First-principles data

Q: What does GW (G0W0 from HSE06) give for ScF3 (scandium fluoride) [Pm-3m]?
A: The calculated band gap E_g is 11.78 eV.

Task: estimate the LDA result for Cs3Ag2AuCl6 [C2/m] (remark: without LO-TO splitting).
Answer: top zone-centre optical mode 360 cm^-1